formula, space group, functional, largest local magnetic moment (spin contribution) [μ_B]
La₃MnPbO₈, Cmcm, r²SCAN, 1.730